compound  space group  system  functional  remark  result  lab value
Cs2 S1  P63/mmc  lattice parameters set to Cs2Se values  PET-MAD-S 1.6 (machine-learned potential)  -  elastic constant C11 18.69 GPa; elastic constant C12 22.85 GPa; elastic constant C13 4.67 GPa; elastic constant C33 18.52 GPa; elastic constant C44 8.86 GPa  -
B1 In1 N2  R3m  -  PET-OMat-S (machine-learned potential)  -  elastic constant C11 -205.8 GPa; elastic constant C12 526.5 GPa; elastic constant C13 103.5 GPa; elastic constant C33 490.1 GPa; elastic constant C44 45.81 GPa  -
CaSrZr2O6  P4/mmm  -  MACE-MPA-0 (machine-learned potential)  -  elastic constant C11 319.0 GPa; elastic constant C12 80.90 GPa; elastic constant C13 77.76 GPa; elastic constant C33 322.0 GPa; elastic constant C44 -5.69 GPa  -
TiGe  F-43m  -  PBEsol  doubtful: the cell is unstable against strain in DFT  elastic constant C11 54.79 GPa; elastic constant C12 72.12 GPa; elastic constant C44 -17.06 GPa  -
C1 N4 Ta2 Zr3  I4/mmm  -  PET-MAD-S 1.6 (machine-learned potential)  -  elastic constant C11 402.8 GPa; elastic constant C12 226.1 GPa; elastic constant C13 103.5 GPa; elastic constant C33 482.6 GPa; elastic constant C44 -482.6 GPa  -
Ag2PdH4  I4/mmm  -  PET-OMat-S (machine-learned potential)  -  elastic constant C11 119.6 GPa; elastic constant C12 27.80 GPa; elastic constant C13 54.35 GPa; elastic constant C33 107.8 GPa; elastic constant C44 -20.20 GPa  -
AuScF4  R-3m  -  SevenNet-0 (machine-learned potential)  -  elastic constant C11 92.95 GPa; elastic constant C12 133.1 GPa; elastic constant C13 85.37 GPa; elastic constant C33 137.8 GPa; elastic constant C44 -299.5 GPa  -
La  Im-3m  -  PET-OMAD-S (machine-learned potential)  doubtful: the cell is unstable against strain in DFT  elastic constant C11 -2.85 GPa; elastic constant C12 35.74 GPa; elastic constant C44 3.69 GPa  C44 10 GPa (bcc, bcc phase, stabilised by temperature)
Co1 Mo3 Ru6  P3m1  -  PET-OMat-S (machine-learned potential)  -  elastic constant C11 395.0 GPa; elastic constant C12 203.5 GPa; elastic constant C13 151.1 GPa; elastic constant C33 442.8 GPa; elastic constant C44 -76.19 GPa  -
Al1 Mo2 Ru1  Fm-3m  -  PBEsol  doubtful: the cell is unstable against strain in DFT  elastic constant C11 202.2 GPa; elastic constant C12 256.4 GPa; elastic constant C44 84.15 GPa  -
C1 Mo4 P2  P-62m  -  SevenNet-l3i5 (machine-learned potential)  -  elastic constant C11 233.3 GPa; elastic constant C12 251.6 GPa; elastic constant C13 217.3 GPa; elastic constant C33 264.7 GPa; elastic constant C44 92.55 GPa  -
Ag1 K5 S3  P-62m  -  LDA  doubtful: the cell is unstable against strain in DFT  elastic constant C11 38.81 GPa; elastic constant C12 38.00 GPa; elastic constant C13 0.92 GPa; elastic constant C33 29.52 GPa; elastic constant C44 -35.19 GPa  -
Ag1 Cu1 Pd2  Fm-3m  -  EAM (force field)  -  elastic constant C11 128.4 GPa; elastic constant C12 149.7 GPa; elastic constant C44 65.97 GPa  -
Cu1 Ni1 Pd1 Sn1  F-43m  -  PET-OMat-S (machine-learned potential)  -  elastic constant C11 132.5 GPa; elastic constant C12 147.6 GPa; elastic constant C44 61.30 GPa  -
BaLa3P3S  P-6m2  -  PET-OMat-S (machine-learned potential)  -  elastic constant C11 52.48 GPa; elastic constant C12 74.32 GPa; elastic constant C13 16.30 GPa; elastic constant C33 82.47 GPa; elastic constant C44 18.51 GPa  -
Pd3TeO6  R3  -  CHGNet 0.3.0 (machine-learned potential)  doubtful: it relaxed to a cell whose proportions differ from the given one's by over 8%  elastic constant C11 189.8 GPa; elastic constant C12 187.0 GPa; elastic constant C13 126.3 GPa; elastic constant C33 153.2 GPa; elastic constant C44 5.91 GPa  -
vacancy-ordered double perovskite Rb2PdI6  -  -  PBEsol  doubtful  elastic constant C11 12.76 GPa; elastic constant C12 15.71 GPa; elastic constant C44 8.10 GPa  -
Cu1 N2 Rb1 Ti1  P-4m2  -  PET-OMat-S (machine-learned potential)  -  elastic constant C11 169.0 GPa; elastic constant C12 75.64 GPa; elastic constant C13 23.82 GPa; elastic constant C33 113.1 GPa; elastic constant C44 -5.08 GPa  -
Se3 W1  P4/nmm  -  PBE  doubtful  elastic constant C11 72.85 GPa; elastic constant C12 34.67 GPa; elastic constant C13 1.21 GPa; elastic constant C33 2.94 GPa; elastic constant C44 -0.92 GPa  -
Ti  Im-3m  -  LDA  doubtful: the cell is unstable against strain in DFT  elastic constant C11 114.7 GPa; elastic constant C12 125.3 GPa; elastic constant C44 37.54 GPa  -
fcc Pt  -  -  GFN1-xTB (tight binding)  -  elastic constant C11 198.6 GPa; elastic constant C12 188.8 GPa; elastic constant C44 -15.36 GPa  C11 347 GPa (fcc), C12 250.7 GPa (cubic, single crystal), C44 76.5 GPa (single crystal, 300 K)
Pb1 Se1 Te1 Zn1  P3m1  -  PBE  doubtful: the cell is unstable against strain in DFT  elastic constant C11 55.52 GPa; elastic constant C12 19.81 GPa; elastic constant C13 11.88 GPa; elastic constant C33 28.63 GPa; elastic constant C44 -5.50 GPa  -
Au9In2Sn  P-3m1  -  PET-OMat-S (machine-learned potential)  -  elastic constant C11 89.73 GPa; elastic constant C12 95.00 GPa; elastic constant C13 97.30 GPa; elastic constant C33 88.74 GPa; elastic constant C44 0.70 GPa  -
Sr2CuS3  P-6  -  PET-OMat-S (machine-learned potential)  -  elastic constant C11 38.29 GPa; elastic constant C12 65.59 GPa; elastic constant C13 21.92 GPa; elastic constant C33 41.10 GPa; elastic constant C44 1.00 GPa  -